1. AgSnY in P6<sub>3</sub>mc, hexagonal: r2SCAN elastic constant C<sub>11</sub> 146 GPa, elastic constant C<sub>12</sub> 69.2 GPa, elastic constant C<sub>13</sub> 40.2 GPa, elastic constant C<sub>33</sub> 119 GPa, elastic constant C<sub>44</sub> 52.7 GPa
2. GaGeRu<sub>2</sub> in P4/mmm, tetragonal: r2SCAN incompressibility 230 GPa
3. K<sub>2</sub>Co(SeO<sub>4</sub>)<sub>2</sub>·2H<sub>2</sub>O in P-1, triclinic: r²SCAN+U elastic constant C<sub>45</sub> 2.0 GPa, elastic constant C<sub>46</sub> 1.6 GPa, elastic constant C<sub>56</sub> 6.3 GPa
4. Pa<sub>6</sub>C<sub>5</sub>H in C2/m, monoclinic: r2SCAN ε″ (interband, 0.5 eV) 22, ε″ (interband, 0.75 eV) 9.6, ε″ (interband, 1 eV) 19, ε″ (interband, 1.25 eV) 20, ε″ (interband, 1.5 eV) 23, ε″ (interband, 2 eV) 18
5. Pd<sub>12</sub>Si<sub>6</sub>Sr in R-3m, rhombohedral: r2SCAN shortest Pd–Si distance 2.40 Å, shortest Sr–Pd distance 3.45 Å
6. BaLa<sub>3</sub>Se<sub>4</sub> in Cmmm, orthorhombic: r²SCAN+rVV10 average Bader volume of Ba 26.4 Å³, average Bader volume of La 24.1 Å³, average Bader volume of Se 34.7 Å³
7. Sc2ZrIr in Cmcm: r2SCAN atomic volume 21.2 Å³/atom
8. C21H24O8S2 in P1: r²SCAN+rVV10 formation energy per atom -0.27 eV per atom
9. Yb2(CN2)3 in R-3c: r2SCAN net magnetization 0.14 T
10. KBaVS4 in P21/m: r²SCAN+rVV10 absolute value of the nuclear quadrupole coupling constant of barium 36.2 MHz, highest NQR transition frequency for Ba 19.4 MHz, V<sub>zz</sub>(V) -1.71 ×10²¹ V/m², asymmetry parameter of the electric field gradient at V 0.20, absolute value of the nuclear quadrupole coupling constant of vanadium 2.15 MHz, highest NQR transition frequency for V 0.460 MHz
11. F<sub>6</sub>RhSn in P-1, triclinic: r2SCAN m<sub>e</sub>* at 6° from c 1.7 m_e, conduction-band effective mass at 8° from the a axis 2.9 m_e, effective electron mass at 9° to the b* axis 5.3 m_e
12. RhVSe4 in Pmn21: r²SCAN+rVV10 N(E<sub>F</sub>) 0.23 per eV per atom